Computed values

* ordered PbS0.125Se0.875 (P-6m2): DFT (PBEsol) V/N 34.4 Å³ per atom
* indium silver oxide (InAgO) (Cmme): DFT (PBEsol) ρ_calc 7.400 g/cm³, mean nearest-neighbour distance 2.154 Å, unit-cell edge length a 6.899 Å, b-axis length 8.680 Å, length of lattice vector c 3.578 Å, average of the 2 shortest interatomic distances from the Ag site 2.107 Å
* lithium manganese iridium oxide (LiMnIrO6) (P312): HSE06 hybrid DFT (remark: doubtful) calculated band gap 0.00 eV
* GeIrF6 (R-3): DFT-LDA (remark: doubtful: it includes the strain energy of another functional's geometry) heat of formation -1.82 eV atom⁻¹
* rocksalt beryllium oxide: DFT-LDA bulk modulus B0 270 GPa [expt.: BeO (P63mc): bulk modulus 220.1 GPa (adiabatic)]
* barium titanium tin sulfide (Ba2TiSnS6) (P4mm), -0.8% biaxial strain parallel to (001): r2SCAN meta-GGA (remark: doubtful: the gap is so narrow that the bands may be crossed or inverted) calculated lowest direct band-gap energy E_dir 0.241 eV
* Pd-Al-Sn compound Pd3Al2Sn3 (R-3m): PET-OMAD-S (machine-learned potential) (remark: without LO-TO splitting) highest phonon wavenumber at q = 0 (without LO–TO splitting) 359 1/cm
* C12H12Cl4AgN2 (P-1): rVV10 (remark: doubtful: a missing or small moment may come from starting with too little spin, or none) calculated band gap 0.00 eV
* NiSrTeO6 (P312): r2SCAN meta-GGA calculated band gap 1.61 eV
* Hf-Rh-In compound HfRhIn5 (P4/mmm): DFT (PBEsol) lowest ω_opt(Γ) (< 0 if imaginary) 71.60 1/cm
* Pt2HfSe5Te (Cm): BEEF-vdW calculated band gap 0.50 eV
* PtScNS (P4/mmm): PET-OMat-S (machine-learned potential) single-crystal elastic constant C44 13.46 GPa, Poisson's ratio (Voigt–Reuss–Hill average) 0.354